Computed values

Crystal & System & Functional & Remark & Result \\
\hline
non-crystalline HfO$_{2}$ with 6.7 surface OH groups per square nanometer & reaction [C7H7N]H* + Hf(NMe2)4 → [C7H7N]Hf(NMe2)3* + HNMe2 (Hf(NMe2)4 = tetrakis(dimethylamido)hafnium) at a full inhibitor layer of p-toluidine (bound by toluidine + OH* → C7H8N* + H2O; 4.2 per nm²), 1.19 nm² cell, gas at 10 Pa & transition-state theory on r2SCAN+rVV10 & not checked against measurements; from a constrained structure, not a true saddle; one patch of a glass that a learned potential made; the final products' energy is unknown; with estimated vibrations & log10 of the net rate per site in s⁻¹, ignoring competing reactions (150 °C) -55.6; log10 of the net rate per site in s⁻¹, ignoring competing reactions (250 °C) -46.4; log10 of the net rate per site in s⁻¹, ignoring competing reactions (350 °C) -40.2 \\
amorphous SiO2 with 4.1 F per nm² & reaction F* + Hf(MeCp)2Me(OMe) → OMe* + Hf(MeCp)2MeF (Hf(MeCp)2Me(OMe) = methoxo(methyl)bis(methylcyclopentadienyl)hafnium), 1.45 nm² cell, gas at 10 Pa & transition-state theory on r2SCAN+rVV10 & this method missed its lab check on sticking probabilities; a higher saddle may lie on the way; an unconfirmed saddle; from a constrained structure, not a true saddle; one patch of a glass that a learned potential made; the adsorbed molecule has a nearly broken bond; the slab has a lower form & log10 of the net rate per site in s⁻¹, ignoring competing reactions (150 °C) -3.1; log10 of the net rate per site in s⁻¹, ignoring competing reactions (250 °C) -3.4; log10 of the net rate per site in s⁻¹, ignoring competing reactions (350 °C) -3.6; log10 of the net rate per site in s⁻¹, ignoring competing reactions (450 °C) -3.7 \\
clean TiN(100) & reaction Ru(tmm)(CO)3 → Ru(tmm)(CO)2* + CO* (Ru(tmm)(CO)3 = tricarbonyl(trimethylenemethane)ruthenium) at a full inhibitor layer of 1,2-ethanedithiol (bound by ethanedithiol → C2H5S2* + ½ H2; 3.4 per nm²), 1.78 nm² cell, gas at 10 Pa & transition-state theory on optB88-vdW//r2SCAN+rVV10 & not checked against measurements; an unconfirmed saddle; its electronic state is in doubt; the product can fall back, so it assumes a further step that takes 1 s; the reference layer relaxed to a lower form; with estimated vibrations & log10 of the net rate per site in s⁻¹, ignoring competing reactions (150 °C) -15.9; log10 of the net rate per site in s⁻¹, ignoring competing reactions (250 °C) -14.9; log10 of the net rate per site in s⁻¹, ignoring competing reactions (350 °C) -14.7 \\
bare Cu(111) surface & reaction Ru(tmm)(CO)3 → Ru(tmm)(CO)2* + CO* (Ru(tmm)(CO)3 = tricarbonyl(trimethylenemethane)ruthenium) at a full inhibitor layer of 1-octanethiol (bound by OctSH → C8H17S* + ½ H2; 6.1 per nm²), 1.48 nm² cell, gas at 10 Pa & transition-state theory on r2SCAN+rVV10 & not checked against measurements; a surface atom is drawn up, over an unknown barrier; an inhibitor lifts off the surface, over an unknown barrier; from a constrained structure, not a true saddle; includes a rearrangement of the surface; the final products' energy is unknown; the inhibitors move aside, over an unknown barrier; with estimated vibrations & log10 of the net rate per site in s⁻¹, ignoring competing reactions (150 °C) -65.0; log10 of the net rate per site in s⁻¹, ignoring competing reactions (250 °C) -52.8; log10 of the net rate per site in s⁻¹, ignoring competing reactions (350 °C) -44.5 \\